Formula	Symmetry	Theory	Formation energy per atom [eV atom⁻¹]
cesium rubidium yttrium bromide (CsRb₂YBr₆)	P2₁	r2SCAN+rVV10	-2.10